Calculated properties

| compound | case | method | remark | (+4/+3) charge transition level above the VBM of amorphous InGaZn4O7 [eV] |
|---|---|---|---|---|
| V_O + NH complex near the a-HfO2/a-InGaZn4O7 interface | 0.2 Å into the a-HfO2 from interface 1 | HSE06 hybrid DFT | one site in one model; the passivant doesn't stay bonded at the defect; the defect moves or rebonds away from this site; includes a wider rearrangement of the stack; its depth differs with its charge; this method missed its lab check | 1.45 |